DFT results

crystal, space group, method, remark, result, measured
MnCoPt, Cm, r²SCAN, -, shear modulus 49 GPa; E 130 GPa, -
YNiTiS5, R3, r²SCAN+rVV10, -, formation enthalpy -1.39 eV atom⁻¹, -
MnFeSe₂I, P2₁/c, r²SCAN+rVV10, -, total magnetic moment per atom 0.00 Bohr magnetons per atom, -
Al₃B₂, Cmmm, r²SCAN, -, formation enthalpy 0.15 eV atom⁻¹, -
ZnZrN₂, Pna2₁, HSE, -, calculated smallest direct gap 4.04 eV; calculated Eg^SOC 3.74 eV, -
Bi₂ZrSnS₆, P2₁/m, r²SCAN+rVV10, -, calculated band gap 0.94 eV, -
Fe₂NiSb₂, P-6m2, r²SCAN, -, density 8.30 g/cm^3; cohesive energy 3.74 eV atom⁻¹; DOS at the Fermi level 0.476 per eV per atom, -
La₂S₅, Immm, r²SCAN+rVV10, -, volume 27.7 Å^3/atom, -
LiCu₃MnTeO₆, C2, r²SCAN+U, -, shear modulus 37 GPa; E 98 GPa, -
GdIn2O4, P31m, r²SCAN, the magnetic order is undecided, largest local moment 6.87 μ_B; μ_0M_s 0.26 T; modulus of the electron spin polarization P(EF) 0.00 %; energy of the lowest non-ferromagnetic order relative to the ferromagnetic state -3 meV per magnetic atom, -
Mn₂CrTeS₂, Ibam, r²SCAN, -, total magnetic moment per atom 0.00 Bohr magnetons per atom, -
YSc₂Ge, I4/mcm, r²SCAN, -, calculated band gap 0.00 eV, -
zinc blende beryllium telluride, -, r²SCAN+rVV10, -, density 5.06 g/cm^3; energy above the lowest-energy combination of other phases -461 meV/atom; cohesive energy 3.66 eV atom⁻¹, "density 5.09 g/cm³ (zincblende, calculated density), cohesive energy 661 kJ/mol (heats of formation)"
LaCrCoSi₂, P4/nmm, r²SCAN, -, density 5.85 g/cm^3; energy above the lowest-energy combination of other phases 16 meV/atom; cohesive energy 4.87 eV atom⁻¹; DOS at the Fermi level 0.50 per eV per atom, -
SnPO₃Cl₃, P-1, r²SCAN, -, density 2.46 g/cm^3; energy above the lowest-energy combination of other phases 10 meV/atom; cohesive energy 4.07 eV atom⁻¹, -
ZnTi₂GeS₆, Imma, r²SCAN, -, formation enthalpy -1.11 eV atom⁻¹, -
Cu2Cd3O5, P21/c, r²SCAN+U, -, bulk modulus B0 147 GPa, -
PdCuSb₂, P-3m1, r²SCAN+rVV10, -, volume 19.8 Å^3/atom, -
SrGaO, P21/m, r²SCAN, -, formation enthalpy -1.85 eV atom⁻¹, -
SnSF₂, P1, r²SCAN+rVV10, -, formation enthalpy -1.82 eV atom⁻¹, -
Cu₂FeSc₂O₆, P2/m, r²SCAN+U, -, calculated smallest direct gap 1.69 eV, -
(001) KTlBr₄ surface, Pnna, r²SCAN+rVV10, -, ionization energy 7.42 eV, -
BaSc2O4, Fd-3m, r²SCAN, -, total magnetic moment per atom 0.00 Bohr magnetons per atom, -
BiSbS₃, R3m, HSE, -, calculated smallest direct gap 1.04 eV, -